Computed values

Formula & Space group & Method & Remark & net magnetic moment μ [μB/atom] \\
\hline
Pt2ThO4 & I41/a & r2SCAN+rVV10 & - & 0.00 \\
Yb$_{6}$Ni$_{3}$Al$_{7}$O$_{24}$ & R$\bar{3}$c, No. 167 & r2SCAN+U & the magnetic order is undecided & 0.07 \\
UOsSn & F-43m & DFT-PBE & - & 0.64 \\
Y$_{5}$Pd$_{4}$ & P$\bar{1}$, No. 2 & DFT-r2SCAN & - & 0.00 \\